Calculated properties

Compound; Space group; System; Method; Remark; Result
bare W(110); -; Si atom (bonded to 2 Cl, and to 4 W of the surface) of intact adsorbed SiH2Cl2, coverage 0.88 per nm²; PBEsol ΔSCF on r²SCAN+rVV10 geometries; "its lab check passed, but had no case like this; at best metastable, as a reacted form is lower"; Si 2p3/2 core-level binding energy relative to EF (calibrated against one experimental peak) 101.06 eV
F-terminated monoclinic HfO2(001) (7.6 bridging F/nm²); -; "surface Hf atom (bonded to 4 O and 2 F, and to P of the adsorbate; 1.0 Å below the adsorbate-free surface's top heavy atom) beside intact adsorbed PH3, coverage = 0.95/nm2"; r²SCAN+rVV10; "one of several forms of this termination; the surface is metastable, as it has a lower form"; "d_min(Hf–O) 1.94 Å; longest Hf–O bond length 2.23 Å; d_min(Hf–F) 2.10 Å; longest Hf–F bond length 2.16 Å; bond length between surface Hf and adsorbate P 2.83 Å"
m-zirconium(IV) oxide; -; Ba(Zr) defect, charge -1, spin 1/2, about C1 symmetry, nucleus: Zr with 7 O at 2.05 to 2.23 Å, 2.19 Å from the atom with the most spin; r²SCAN on HSE06 geometries; "this charge is never the stable one; the isotropic part is numerically unsure by about 3 MHz; the isotropic part lacks core polarization; in a test radical the isotropic part was over 25% off the all-electron value"; ⁹¹Zr isotropic hyperfine coupling constant 5.49 MHz
ordered Ga0.75Al0.25P; P-43m, no. 215; Cu(Al) defect, chemically ordered alloy; DFT (r2SCAN); this charge state isn't settled; "distance between Cu and its nearest neighbor P in the 0 charge state 2.26 Å; distance of the Cu atom from the lattice site, charge 0 0.08 Å"
(CH3)3CNH2 on Pt(111); -; -; optB88-vdW//rev-vdW-DF2; the same calculation in rev-vdW-DF2 missed its lab check; "ΔE_ads (negative for stable adsorption) -1.61 eV; reaction energy to form it from the gases CH4, NH3 and H2 0.99 eV"
zincite (zinc monoxide); -; Cu(Zn)-S(O) pair, q = +2, S = 1/2, approximately C1 symmetry; r²SCAN on HSE06 geometries; -; "sum of Cu atomic spin populations 0.45 electrons; sum of O atomic spin populations 0.28 electrons; sum of S atomic spin populations 0.21 electrons; sum of Zn atomic spin populations 0.05 electrons"
Br-terminated Ge(100)-(2×1) (one Br per dimer atom); -; etch step H(g) → H (on the site's neighbour Ge), with the surface's Ge-Ge parted (the first reaction of H• near the Ge-Ge back bond of (*Ge)2(*GeBr)GeBr), computational cell spanning 1.28 nm² in the surface plane; r²SCAN+rVV10; not checked against measurements; "reactant adsorption energy (negative if bound) -0.10 eV; energy of the product state with respect to the non-interacting reactants -1.06 eV"
the transition state of the gas-phase reaction CoCp2 + Si(OH)3(Si(OH)3) → Co(Si(OH)3)Cp + Si(OH)3(cyclo[CHCHCHCHCH]); -; "quartet path; second reactant: a molecular model of an oxygen vacancy, which is an Si-Si bond; surface modeled: silica"; ωB97X-D3(BJ); another of the model's groups binds in the highest saddle, which may lie too low; "imag. freq. (abs. value) 109 cm-1; d(Co–Si) of the additional bond between the reactants 2.67 Å; order of the additional cobalt-silicon bond between the two reacting species from Mayer analysis 0.31; q_Hirshfeld (first reactant fragment) 0.21 e; α minus β electron population on the first reactant's atoms 2.89"
amorphous InGaZnO4 with 6.9 OH groups/nm²; -; "surface Zn atom (bonded to 4 O; 2.6 Å below the adsorbate-free surface's top heavy atom) beside the adsorbed product of the step O-H* + O-AlEt2* → (O)2AlEt* + C2H6 (earlier: AlEt3 monomer binds at O-H and loses Et as C2H6), coverage = 0.86/nm2"; r²SCAN on r²SCAN+rVV10 geometries; "one small patch, and a learned potential made the glass; the surface is metastable, as it has a lower form; the product may have lower forms"; "ground-state q_Bader(Zn) 1.30 e; final-state Bader charge of Zn, including the core-hole charge 1.90 e"
amorphous indium gallium zinc oxide with an atomic ratio of In:Ga:Zn = 1:3:6; -; "O atom (neighbours Zn at 1.90 Å (which has 3 O), Zn at 1.97 Å (4 O), Zn at 2.02 Å (4 O), Zn at 2.05 Å (4 O); 2.74 Å from the defect) at an O vacancy (charge +2; the missing O was bonded to 1 Ga and 3 Zn; nearest metals Zn at 2.3 Å, Zn at 2.5 Å, Zn at 2.6 Å, Ga at 2.8 Å and Zn at 3.2 Å)"; r²SCAN ΔSCF; "not checked against measurements; a learned potential made the glass; includes a lasting rearrangement of the glass; without the cell's charged background, about 0.2 eV higher per unit of positive charge"; core-electron binding energy shift ΔCEBE of O 1s from the O mean in the defect-free film 0.58 eV
divanadium nitride; P-31m, no. 162; Sb diffusing by the vacancy mechanism, replacing vanadium, with a vanadium-site vacancy as its partner; RPBE on r²SCAN geometries; the same calculation in r2SCAN missed its lab check; extrinsic diffusion activation energy (fixed vacancy concentration) 1.94 eV
anatase titanium(IV) oxide; I41/amd, no. 141; In(Ti) defect; DFT (r2SCAN); the spin is unsure; "number of unpaired electrons in the +2 charge state 1; μ_In in the PAW sphere at defect charge state q = +2 0.00 Bohr magnetons"